With binary-encounter-Bethe (BEB) theory on Hartree-Fock orbitals with an ωB97M-V threshold, we obtain for gaseous Co(O2CH) (name: (formato)cobalt) (remark: not checked against measurements; Hartree-Fock's electronic state may differ from DFT's) a total cross section for ionization by electron impact at 8 eV of 0.0186 Å², a total cross section for ionization by electron impact at 10 eV of 0.365 Å², a total cross section for ionization by electron impact at 12 eV of 0.673 Å², a total cross section for ionization by electron impact at 15 eV of 1.25 Å², a total cross section for ionization by electron impact at 20 eV of 2.42 Å² and a total cross section for ionization by electron impact at 30 eV of 4.45 Å².
Calculations on gaseous NiCp (name: (cyclopentadienyl)nickel) with binary-encounter-Bethe (BEB) theory on Hartree-Fock orbitals with an ωB97M-V threshold (remark: not checked against measurements; Hartree-Fock's electronic state may differ from DFT's) yield a total cross section for ionization by electron impact at 8 eV of 0.182 Å², a total cross section for ionization by electron impact at 10 eV of 0.957 Å², a total cross section for ionization by electron impact at 12 eV of 1.74 Å², a total cross section for ionization by electron impact at 15 eV of 3.05 Å², a total cross section for ionization by electron impact at 20 eV of 5.66 Å² and a total cross section for ionization by electron impact at 30 eV of 9.66 Å².
Calculations on gaseous GaMe(iBu) (name: isobutyl(methyl)gallium) with binary-encounter-Bethe (BEB) theory on Hartree-Fock orbitals with an ωB97M-V threshold (remark: not checked against measurements) yield a total cross section for ionization by electron impact at 8 eV of 0.262 Å², a total cross section for ionization by electron impact at 10 eV of 0.684 Å², a total cross section for ionization by electron impact at 12 eV of 1.24 Å², a total cross section for ionization by electron impact at 15 eV of 2.72 Å², a total cross section for ionization by electron impact at 20 eV of 6.54 Å² and a total cross section for ionization by electron impact at 30 eV of 11.9 Å².
Calculations on gaseous Ni(N2) (name: (dinitrogen)nickel) with binary-encounter-Bethe (BEB) theory on Hartree-Fock orbitals with an ωB97M-V threshold (remark: not checked against measurements; its ionization threshold is unsure; Hartree-Fock's electronic state may differ from DFT's) yield a total cross section for ionization by electron impact at 8 eV of 0.210 Å², a total cross section for ionization by electron impact at 10 eV of 0.599 Å², a total cross section for ionization by electron impact at 12 eV of 0.933 Å², a total cross section for ionization by electron impact at 15 eV of 1.37 Å², a total cross section for ionization by electron impact at 20 eV of 2.15 Å² and a total cross section for ionization by electron impact at 30 eV of 3.67 Å².
With binary-encounter-Bethe (BEB) theory on Hartree-Fock orbitals with an ωB97M-V threshold, we obtain for gaseous W(NtBu) (name: (tert-butylimido)tungsten) (remark: not checked against measurements; Hartree-Fock's electronic state may differ from DFT's) a total cross section for ionization by electron impact at 8 eV of 0.402 Å², a total cross section for ionization by electron impact at 10 eV of 1.11 Å², a total cross section for ionization by electron impact at 12 eV of 2.11 Å², a total cross section for ionization by electron impact at 15 eV of 3.94 Å², a total cross section for ionization by electron impact at 20 eV of 7.72 Å² and a total cross section for ionization by electron impact at 30 eV of 12.9 Å².
With binary-encounter-Bethe (BEB) theory on Hartree-Fock orbitals with an ωB97M-V threshold, we obtain for gaseous Ti(NEtMe) (name: (ethylmethylamido)titanium) (remark: not checked against measurements; Hartree-Fock's electronic state may differ from DFT's; a ground state's spin is unsure) a total cross section for ionization by electron impact at 8 eV of 0.984 Å², a total cross section for ionization by electron impact at 10 eV of 1.91 Å², a total cross section for ionization by electron impact at 12 eV of 2.87 Å², a total cross section for ionization by electron impact at 15 eV of 4.46 Å², a total cross section for ionization by electron impact at 20 eV of 7.49 Å² and a total cross section for ionization by electron impact at 30 eV of 11.6 Å².
Calculations on gaseous AlCl(NHtBu) (name: (tert-butylamido)chloroaluminium) with binary-encounter-Bethe (BEB) theory on Hartree-Fock orbitals with an ωB97M-V threshold (remark: not checked against measurements) yield a total cross section for ionization by electron impact at 8 eV of 0.0359 Å², a total cross section for ionization by electron impact at 10 eV of 0.408 Å², a total cross section for ionization by electron impact at 12 eV of 0.939 Å², a total cross section for ionization by electron impact at 15 eV of 2.64 Å², a total cross section for ionization by electron impact at 20 eV of 6.86 Å² and a total cross section for ionization by electron impact at 30 eV of 12.8 Å².
Calculations on gaseous PS (name: phosphorus monosulfide) with binary-encounter-Bethe (BEB) theory on Hartree-Fock orbitals with an ωB97M-V threshold (remark: not checked against measurements) yield a total cross section for ionization by electron impact at 8 eV of 0.00993 Å², a total cross section for ionization by electron impact at 10 eV of 0.326 Å², a total cross section for ionization by electron impact at 12 eV of 0.717 Å², a total cross section for ionization by electron impact at 15 eV of 1.96 Å², a total cross section for ionization by electron impact at 20 eV of 3.77 Å² and a total cross section for ionization by electron impact at 30 eV of 5.92 Å².
Calculations on gaseous Ge(NMe2)4 (name: tetrakis(dimethylamino)germane) with binary-encounter-Bethe (BEB) theory on Hartree-Fock orbitals with an ωB97M-V threshold (remark: not checked against measurements) yield a total cross section for ionization by electron impact at 8 eV of 0.128 Å², a total cross section for ionization by electron impact at 10 eV of 0.973 Å², a total cross section for ionization by electron impact at 12 eV of 2.12 Å², a total cross section for ionization by electron impact at 15 eV of 4.63 Å², a total cross section for ionization by electron impact at 20 eV of 11.6 Å² and a total cross section for ionization by electron impact at 30 eV of 22.5 Å².
With binary-encounter-Bethe (BEB) theory on Hartree-Fock orbitals with an ωB97M-V threshold, we obtain for gaseous ZrCpF2 (name: (cyclopentadienyl)difluorozirconium) (remark: not checked against measurements; Hartree-Fock's electronic state may differ from DFT's) a total cross section for ionization by electron impact at 8 eV of 0.186 Å², a total cross section for ionization by electron impact at 10 eV of 0.541 Å², a total cross section for ionization by electron impact at 12 eV of 1.38 Å², a total cross section for ionization by electron impact at 15 eV of 2.48 Å², a total cross section for ionization by electron impact at 20 eV of 5.30 Å² and a total cross section for ionization by electron impact at 30 eV of 10.1 Å².
Calculations on gaseous AlCl(NEtMe) (name: chloro(ethylmethylamido)aluminium) with binary-encounter-Bethe (BEB) theory on Hartree-Fock orbitals with an ωB97M-V threshold (remark: not checked against measurements) yield a total cross section for ionization by electron impact at 8 eV of 0.0495 Å², a total cross section for ionization by electron impact at 10 eV of 0.466 Å², a total cross section for ionization by electron impact at 12 eV of 1.06 Å², a total cross section for ionization by electron impact at 15 eV of 2.65 Å², a total cross section for ionization by electron impact at 20 eV of 6.31 Å² and a total cross section for ionization by electron impact at 30 eV of 11.5 Å².
Calculations on gaseous MgH(NMe2) (name: (dimethylamido)hydridomagnesium) with binary-encounter-Bethe (BEB) theory on Hartree-Fock orbitals with an ωB97M-V threshold (remark: not checked against measurements) yield a total cross section for ionization by electron impact at 8 eV of 0.107 Å², a total cross section for ionization by electron impact at 10 eV of 0.579 Å², a total cross section for ionization by electron impact at 12 eV of 1.23 Å², a total cross section for ionization by electron impact at 15 eV of 2.61 Å², a total cross section for ionization by electron impact at 20 eV of 5.21 Å² and a total cross section for ionization by electron impact at 30 eV of 8.68 Å².
Calculations on gaseous aniline with binary-encounter-Bethe (BEB) theory on Hartree-Fock orbitals with an ωB97M-V threshold (remark: not checked against measurements) yield a total cross section for ionization by electron impact at 8 eV of 0.0171 Å², a total cross section for ionization by electron impact at 10 eV of 0.630 Å², a total cross section for ionization by electron impact at 12 eV of 1.42 Å², a total cross section for ionization by electron impact at 15 eV of 2.83 Å², a total cross section for ionization by electron impact at 20 eV of 5.72 Å² and a total cross section for ionization by electron impact at 30 eV of 10.3 Å².
With binary-encounter-Bethe (BEB) theory on Hartree-Fock orbitals with an ωB97M-V threshold, we obtain for gaseous Al(iPr)2 (name: diisopropylaluminium) (remark: not checked against measurements) a total cross section for ionization by electron impact at 8 eV of 0.406 Å², a total cross section for ionization by electron impact at 10 eV of 1.00 Å², a total cross section for ionization by electron impact at 12 eV of 1.75 Å², a total cross section for ionization by electron impact at 15 eV of 3.66 Å², a total cross section for ionization by electron impact at 20 eV of 8.18 Å² and a total cross section for ionization by electron impact at 30 eV of 14.5 Å².
Calculations on gaseous Mo(iPrCp)H2 (name: dihydrido(isopropylcyclopentadienyl)molybdenum) with binary-encounter-Bethe (BEB) theory on Hartree-Fock orbitals with an ωB97M-V threshold (remark: not checked against measurements; Hartree-Fock's electronic state may differ from DFT's) yield a total cross section for ionization by electron impact at 8 eV of 0.0588 Å², a total cross section for ionization by electron impact at 10 eV of 0.491 Å², a total cross section for ionization by electron impact at 12 eV of 1.63 Å², a total cross section for ionization by electron impact at 15 eV of 4.04 Å², a total cross section for ionization by electron impact at 20 eV of 9.11 Å² and a total cross section for ionization by electron impact at 30 eV of 16.5 Å².
With binary-encounter-Bethe (BEB) theory on Hartree-Fock orbitals with an ωB97M-V threshold, we obtain for gaseous MoH(CO)2 (name: dicarbonylhydridomolybdenum) (remark: not checked against measurements; Hartree-Fock's electronic state may differ from DFT's) a total cross section for ionization by electron impact at 8 eV of 0.0226 Å², a total cross section for ionization by electron impact at 10 eV of 0.452 Å², a total cross section for ionization by electron impact at 12 eV of 1.26 Å², a total cross section for ionization by electron impact at 15 eV of 2.54 Å², a total cross section for ionization by electron impact at 20 eV of 4.71 Å² and a total cross section for ionization by electron impact at 30 eV of 8.09 Å².
Calculations on gaseous Co(EtCp)2 (name: bis(ethylcyclopentadienyl)cobalt) with binary-encounter-Bethe (BEB) theory on Hartree-Fock orbitals with an ωB97M-V threshold (remark: not checked against measurements; its ionization threshold is unsure; Hartree-Fock's electronic state may differ from DFT's) yield a total cross section for ionization by electron impact at 8 eV of 0.430 Å², a total cross section for ionization by electron impact at 10 eV of 1.39 Å², a total cross section for ionization by electron impact at 12 eV of 2.79 Å², a total cross section for ionization by electron impact at 15 eV of 5.38 Å², a total cross section for ionization by electron impact at 20 eV of 11.7 Å² and a total cross section for ionization by electron impact at 30 eV of 21.7 Å².
With binary-encounter-Bethe (BEB) theory on Hartree-Fock orbitals with an ωB97M-V threshold, we obtain for gaseous IrCp(CO)(N2) (name: carbonyl(cyclopentadienyl)(dinitrogen)iridium) (remark: not checked against measurements; Hartree-Fock's electronic state may differ from DFT's) a total cross section for ionization by electron impact at 8 eV of 0.204 Å², a total cross section for ionization by electron impact at 10 eV of 0.760 Å², a total cross section for ionization by electron impact at 12 eV of 1.82 Å², a total cross section for ionization by electron impact at 15 eV of 3.70 Å², a total cross section for ionization by electron impact at 20 eV of 7.51 Å² and a total cross section for ionization by electron impact at 30 eV of 14.0 Å².
With binary-encounter-Bethe (BEB) theory on Hartree-Fock orbitals with an ωB97M-V threshold, we obtain for gaseous Ag(allyl) (name: (allyl)silver) (remark: not checked against measurements; Hartree-Fock's electronic state may differ from DFT's) a total cross section for ionization by electron impact at 8 eV of 0.167 Å², a total cross section for ionization by electron impact at 10 eV of 0.757 Å², a total cross section for ionization by electron impact at 12 eV of 1.43 Å², a total cross section for ionization by electron impact at 15 eV of 2.75 Å², a total cross section for ionization by electron impact at 20 eV of 5.50 Å² and a total cross section for ionization by electron impact at 30 eV of 9.35 Å².
With binary-encounter-Bethe (BEB) theory on Hartree-Fock orbitals with an ωB97M-V threshold, we obtain for gaseous TaO(OMe)2 (name: dimethoxooxotantalum) (remark: not checked against measurements; Hartree-Fock's electronic state may differ from DFT's) a total cross section for ionization by electron impact at 8 eV of 0.0280 Å², a total cross section for ionization by electron impact at 10 eV of 0.288 Å², a total cross section for ionization by electron impact at 12 eV of 0.525 Å², a total cross section for ionization by electron impact at 15 eV of 1.64 Å², a total cross section for ionization by electron impact at 20 eV of 4.20 Å² and a total cross section for ionization by electron impact at 30 eV of 8.48 Å².
With binary-encounter-Bethe (BEB) theory on Hartree-Fock orbitals with an ωB97M-V threshold, we obtain for gaseous WCpH (name: (cyclopentadienyl)hydridotungsten) (remark: not checked against measurements; Hartree-Fock's electronic state may differ from DFT's) a total cross section for ionization by electron impact at 8 eV of 0.255 Å², a total cross section for ionization by electron impact at 10 eV of 1.06 Å², a total cross section for ionization by electron impact at 12 eV of 2.42 Å², a total cross section for ionization by electron impact at 15 eV of 4.52 Å², a total cross section for ionization by electron impact at 20 eV of 8.11 Å² and a total cross section for ionization by electron impact at 30 eV of 13.0 Å².
Calculations on gaseous HfMe(OMe) (name: methoxo(methyl)hafnium) with binary-encounter-Bethe (BEB) theory on Hartree-Fock orbitals with an ωB97M-V threshold (remark: not checked against measurements; Hartree-Fock's electronic state may differ from DFT's) yield a total cross section for ionization by electron impact at 8 eV of 0.744 Å², a total cross section for ionization by electron impact at 10 eV of 1.73 Å², a total cross section for ionization by electron impact at 12 eV of 2.63 Å², a total cross section for ionization by electron impact at 15 eV of 4.11 Å², a total cross section for ionization by electron impact at 20 eV of 6.71 Å² and a total cross section for ionization by electron impact at 30 eV of 10.1 Å².
Calculations on gaseous SnCl (name: tin monochloride) with binary-encounter-Bethe (BEB) theory on Hartree-Fock orbitals with an ωB97M-V threshold (remark: not checked against measurements) yield a total cross section for ionization by electron impact at 8 eV of 0.203 Å², a total cross section for ionization by electron impact at 10 eV of 0.717 Å², a total cross section for ionization by electron impact at 12 eV of 1.27 Å², a total cross section for ionization by electron impact at 15 eV of 2.69 Å², a total cross section for ionization by electron impact at 20 eV of 4.72 Å² and a total cross section for ionization by electron impact at 30 eV of 6.88 Å².
Calculations on gaseous AlMe(OMe) (name: methoxo(methyl)aluminium) with binary-encounter-Bethe (BEB) theory on Hartree-Fock orbitals with an ωB97M-V threshold (remark: not checked against measurements) yield a total cross section for ionization by electron impact at 8 eV of 0.181 Å², a total cross section for ionization by electron impact at 10 eV of 0.606 Å², a total cross section for ionization by electron impact at 12 eV of 0.993 Å², a total cross section for ionization by electron impact at 15 eV of 2.05 Å², a total cross section for ionization by electron impact at 20 eV of 4.32 Å² and a total cross section for ionization by electron impact at 30 eV of 7.54 Å².
With binary-encounter-Bethe (BEB) theory on Hartree-Fock orbitals with an ωB97M-V threshold, we obtain for gaseous Mo(cod) (name: (1,5-cyclooctadiene)molybdenum) (remark: not checked against measurements; Hartree-Fock's electronic state may differ from DFT's) a total cross section for ionization by electron impact at 8 eV of 0.381 Å², a total cross section for ionization by electron impact at 10 eV of 1.43 Å², a total cross section for ionization by electron impact at 12 eV of 3.08 Å², a total cross section for ionization by electron impact at 15 eV of 6.29 Å², a total cross section for ionization by electron impact at 20 eV of 12.0 Å² and a total cross section for ionization by electron impact at 30 eV of 19.8 Å².
With binary-encounter-Bethe (BEB) theory on Hartree-Fock orbitals with an ωB97M-V threshold, we obtain for gaseous Ru(MeCp)2 (name: bis(methylcyclopentadienyl)ruthenium) (remark: not checked against measurements; Hartree-Fock's electronic state may differ from DFT's) a total cross section for ionization by electron impact at 8 eV of 0.265 Å², a total cross section for ionization by electron impact at 10 eV of 1.30 Å², a total cross section for ionization by electron impact at 12 eV of 3.20 Å², a total cross section for ionization by electron impact at 15 eV of 6.27 Å², a total cross section for ionization by electron impact at 20 eV of 12.9 Å² and a total cross section for ionization by electron impact at 30 eV of 22.8 Å².
With binary-encounter-Bethe (BEB) theory on Hartree-Fock orbitals with an ωB97M-V threshold, we obtain for gaseous Al(Me-amd) (name: (N,N'-dimethylacetamidinato)aluminium) (remark: not checked against measurements) a total cross section for ionization by electron impact at 8 eV of 0.567 Å², a total cross section for ionization by electron impact at 10 eV of 1.69 Å², a total cross section for ionization by electron impact at 12 eV of 2.76 Å², a total cross section for ionization by electron impact at 15 eV of 4.38 Å², a total cross section for ionization by electron impact at 20 eV of 7.74 Å² and a total cross section for ionization by electron impact at 30 eV of 12.7 Å².
With binary-encounter-Bethe (BEB) theory on Hartree-Fock orbitals with an ωB97M-V threshold, we obtain for gaseous BMe(OMe) (name: methoxo(methyl)boron) (remark: not checked against measurements) a total cross section for ionization by electron impact at 8 eV of 0.112 Å², a total cross section for ionization by electron impact at 10 eV of 0.413 Å², a total cross section for ionization by electron impact at 12 eV of 0.670 Å², a total cross section for ionization by electron impact at 15 eV of 1.20 Å², a total cross section for ionization by electron impact at 20 eV of 3.01 Å² and a total cross section for ionization by electron impact at 30 eV of 5.91 Å².
With binary-encounter-Bethe (BEB) theory on Hartree-Fock orbitals with an ωB97M-V threshold, we obtain for gaseous AlMe(NEtMe) (name: (ethylmethylamido)(methyl)aluminium) (remark: not checked against measurements) a total cross section for ionization by electron impact at 8 eV of 0.261 Å², a total cross section for ionization by electron impact at 10 eV of 0.832 Å², a total cross section for ionization by electron impact at 12 eV of 1.55 Å², a total cross section for ionization by electron impact at 15 eV of 3.06 Å², a total cross section for ionization by electron impact at 20 eV of 6.76 Å² and a total cross section for ionization by electron impact at 30 eV of 11.9 Å².
Calculations on gaseous Te(NMe2)2 (name: bis(dimethylamido)tellurium) with binary-encounter-Bethe (BEB) theory on Hartree-Fock orbitals with an ωB97M-V threshold (remark: not checked against measurements) yield a total cross section for ionization by electron impact at 8 eV of 0.0242 Å², a total cross section for ionization by electron impact at 10 eV of 0.841 Å², a total cross section for ionization by electron impact at 12 eV of 1.96 Å², a total cross section for ionization by electron impact at 15 eV of 3.91 Å², a total cross section for ionization by electron impact at 20 eV of 8.13 Å² and a total cross section for ionization by electron impact at 30 eV of 14.4 Å².
Calculations on gaseous Rh(MeCp)(C2H4)2 (name: bis(ethylene)(methylcyclopentadienyl)rhodium) with binary-encounter-Bethe (BEB) theory on Hartree-Fock orbitals with an ωB97M-V threshold (remark: not checked against measurements; Hartree-Fock's electronic state may differ from DFT's) yield a total cross section for ionization by electron impact at 8 eV of 0.184 Å², a total cross section for ionization by electron impact at 10 eV of 0.900 Å², a total cross section for ionization by electron impact at 12 eV of 2.23 Å², a total cross section for ionization by electron impact at 15 eV of 5.00 Å², a total cross section for ionization by electron impact at 20 eV of 10.9 Å² and a total cross section for ionization by electron impact at 30 eV of 20.0 Å².
Calculations on gaseous Bi(SH) (name: (sulfanyl)bismuth) with binary-encounter-Bethe (BEB) theory on Hartree-Fock orbitals with an ωB97M-V threshold (remark: not checked against measurements) yield a total cross section for ionization by electron impact at 8 eV of 0.0427 Å², a total cross section for ionization by electron impact at 10 eV of 0.643 Å², a total cross section for ionization by electron impact at 12 eV of 1.79 Å², a total cross section for ionization by electron impact at 15 eV of 3.53 Å², a total cross section for ionization by electron impact at 20 eV of 5.81 Å² and a total cross section for ionization by electron impact at 30 eV of 8.27 Å².